At the HSE06 (partly with r2SCAN force constants) + T-matrix and Boltzmann transport level, substitutional Te on the As site in ZB gallium arsenide (defects of charge +1, ignoring scattering from mobile carriers) (remark: the same calculation in r2SCAN missed its lab check on dopants that give free carriers; the defect's scattering is probably a little low) shows a critical defect concentration for a 10% drop in κL at 300 K of 2.7e+19 cm^-3 and a critical defect concentration for a 50% drop in κL at 300 K of 4.2e+20 cm^-3.
According to PBEsol (partly with r2SCAN force constants) + T-matrix and Boltzmann transport, substitutional Se in alpha-germanium (net charge: +1, unpaired electrons: 1, free-carrier scattering omitted) (remark: the same calculation in r2SCAN missed its lab check on dopants that give free carriers; leaves out scattering by the defect's spin or reorientation; from a small supercell, whose images affect the defect strongly; the host's gap nearly or wholly closes in this functional; sensitive to a small gap between the defect's levels) has a critical defect concentration for a 10% drop in κL at 300 K of 2e+19 cm^-3 and a critical defect concentration for a 50% drop in κL at 300 K of 3.1e+20 cm^-3.
According to HSE06 (partly with r2SCAN force constants) + T-matrix and Boltzmann transport, Zn in an interstitial position in beta-silicon nitride (P63/m) (q = +2, w/o free-carrier scattering, directional avg.) (remark: the same calculation in r2SCAN missed its lab check on dopants that give free carriers; the defect's scattering is probably a little low; this method makes the pure crystal's conductivity far too high; a defect's relative effect may be much too large; rough, as an atom is too loosely held to be harmonic) has a critical defect concentration for a 10% drop in κL at 300 K of 1.1e+19 cm^-3 and a critical defect concentration for a 50% drop in κL at 300 K of 2e+20 cm^-3.
According to r2SCAN + T-matrix and Boltzmann transport, Cl in an interstitial position in 3C-silicon carbide (F-43m) (defects of charge +1, ignoring scattering from mobile carriers) (remark: this method missed its lab check on dopants that give free carriers; the defect's scattering is probably a little low; may not be converged in the phonon mesh) has a critical defect concentration for a 10% drop in κL at 300 K of 3.8e+18 cm^-3 and a critical defect concentration for a 50% drop in κL at 300 K of 8.5e+19 cm^-3.